Within rSCAN, CrMoN2 (#25) is found to have a density of electronic states g(E) within roughly 0.2 eV on either side of the Fermi level of 0.623 states/eV per atom. Within GGA-PBEsol, Nb3Mo3PtAl (#25) is found to have a density of electronic states g(E) within roughly 0.2 eV on either side of the Fermi level of 1.143 states/eV per atom. Zn2SbBr (#156) (+3% strain applied along the [1-100] axis) was studied in r2SCAN+D4, where its density of electronic states g(E) within roughly 0.2 eV on either side of the Fermi level equals 0.093 states/eV per atom. rock-salt AlP (Fm-3m) was studied in LDA, where its density of electronic states g(E) within roughly 0.2 eV on either side of the Fermi level equals 0.337 states/eV per atom, its mean magnitude of the group velocity on the Fermi surface equals 6.625 10⁵ m/s and its ΔE relative to the WZ phase equals 218.1 meV/atom. Within GGA-PBE, Ba2IrO4 (I4/mmm) is found to have a density of electronic states g(E) within roughly 0.2 eV on either side of the Fermi level of 0.562 states/eV per atom. Within LDA, rock-salt VN (#225) is found to have a density of electronic states g(E) within roughly 0.2 eV on either side of the Fermi level of 0.768 states/eV per atom and a mean magnitude of the group velocity on the Fermi surface of 4.647 10⁵ m/s. Within GGA-PBE, ordered Ge0.5SiSn0.5C (#44) is found to have a density of electronic states g(E) within roughly 0.2 eV on either side of the Fermi level of 0.276 states/eV per atom. CrTi2HfN4 (#47) was studied in rSCAN, where its density of electronic states g(E) within roughly 0.2 eV on either side of the Fermi level equals 0.390 states/eV per atom, its spin polarization P close to the Fermi level equals -1.92 % and its largest atomic spin magnetic moment equals 2.548 μ_B. AuB3Sb3 (#6) was studied in GGA-PBE, where its density of electronic states g(E) within roughly 0.2 eV on either side of the Fermi level equals 0.374 states/eV per atom. Within rev-vdW-DF2, TiPtSe2Te2 (#164) (under 4 GPa) is found to have a density of electronic states g(E) within roughly 0.2 eV on either side of the Fermi level of 0.603 states/eV per atom, a spin polarization P close to the Fermi level of 30.42 % and a largest atomic spin magnetic moment of 0.242 μ_B. Within LDA (VWN), SrRu2PbO6 (#123) (under 2 GPa) is found to have a density of electronic states g(E) within roughly 0.2 eV on either side of the Fermi level of 1.024 states/eV per atom. Within GGA-PBE, TaTiRu2 (#123) is found to have a density of electronic states g(E) within roughly 0.2 eV on either side of the Fermi level of 0.824 states/eV per atom and a mean magnitude of the group velocity on the Fermi surface of 3.076 10⁵ m/s.